Computed values

BiAgP2S6 [No. 2] / r2SCAN+rVV10 / me* 0.44 m₀
Y2Se2S [No. 63] / r²SCAN / me* 0.58 m₀
AuGaS2 [R-3m] / r²SCAN / me* 0.27 m₀
BaSiTe3 [No. 2] / r2SCAN+rVV10 / me* 1.00 m₀
CoMg2NaH8 [No. 164] / r²SCAN / me* 0.72 m₀
AuBiF8 [No. 11] / r2SCAN+rVV10 / me* 2.20 m₀
SrTaSbO6 [P-31c] / r²SCAN / me* 0.84 m₀
C16H18OS [P-1] / r2SCAN+rVV10 / me* 10.00 m₀